We ran PBEsol (partly with r²SCAN force constants) + T-matrix on a substitutional Y impurity at the Ga site in zinc-blende GaAs (zero net charge) (remark: not checked against measurements; from a small supercell, whose images affect the defect strongly) and found that its lowest resonant phonon-scattering frequency (sharp or broad, from the scattering phase shifts) is 1.3 THz. We ran r²SCAN + T-matrix on Ni on Si's site in 4H-SiC (P63mc) (4H polytype, hexagonal (h) Si site, charge -1, 3 unpaired electrons) (remark: not checked against measurements; the defect's scattering is probably a little low; a charged defect's resonance can depend on the cell's size; leaves out scattering by the defect's spin or reorientation) and found that its lowest resonant phonon-scattering frequency (sharp or broad, from the scattering phase shifts) is 6.2 THz. We ran HSE06 (partly with r²SCAN force constants) + T-matrix on As at an interstitial site in C (Fd-3m) (defect charge +1, spin magnetic moment 2 μB) (remark: not checked against measurements; leaves out scattering by the defect's spin or reorientation; from a small supercell, whose images affect the defect strongly) and found that its lowest resonant phonon-scattering frequency (sharp or broad, from the scattering phase shifts) is 6.0 THz. We ran HSE06 (partly with r²SCAN force constants) + T-matrix on a substitutional Ta atom in Si-I (electrically neutral, paramagnetic with 1 unpaired e⁻) (remark: not checked against measurements; leaves out scattering by the defect's spin or reorientation; rough, as its electronic state depends on the k-points) and found that its lowest resonant phonon-scattering frequency (sharp or broad, from the scattering phase shifts) is 1.9 THz.